First-principles data

When Ca3Al2Si3O12 in Ia-3d is calculated with DFT-r2SCAN, the r2SCAN electronic dielectric constant is 3.05.